Simulation summary

formula	symmetry	method	⟨dNN⟩ (Au site, 2-fold coordination) [Å]
AuBO2	C2/c	HSE06+D3	2.071
monoclinic Au3AlGa2O6	C2/m	GGA-PBEsol	2.083
monoclinic AuCu3O2	P2	r²SCAN	2.055